First-principles data

HSE06 predicts that sodium beryllium oxide (Na₂BeO₂) (space group I4̄2d, No. 122) has a computed band gap of 5.12 eV.
r²SCAN gives scandium molybdenum nitride (ScMo₂N₃) (space group P3₁, No. 144) a calculated density of 7.40 g/cc, an energy above the lowest-energy combination of other phases of 11 meV/atom and an E_coh of 6.02 eV atom⁻¹.
PBEsol gives Sc₂WOs₄IrB₂ (space group P4/mbm, No. 127) (plane: (0 0 1), along: 1 0 0) an ideal shear strength of 25.7 GPa and a shear strain corresponding to the ideal shear strength of 20 %.
r²SCAN gives NdCrOTe (space group P4/nmm, No. 129) (remark: 4f moments left out) a max. atomic moment of 3.80 μ_B, a J_s of 0.00 T and an energy of the lowest non-ferromagnetic order relative to the ferromagnetic state of -454 meV per magnetic atom.
r²SCAN gives the Y-Pt-Al compound YPt₇Al₄ (space group I4/mmm, No. 139) a bulk elastic modulus of 191 GPa.
r²SCAN gives the (111) surface of Y6Rh5Cu (space group Cmmm) an E_vac − E_F of 3.07 eV.
r2SCAN+rVV10 predicts that Ni2HfZrS6 (space group P-3m1) has a formation enthalpy of -1.25 eV atom⁻¹.
r²SCAN predicts that the Mn-Fe compound Mn₄Fe (space group I4/m, No. 87) has a computed band gap of 0.00 eV.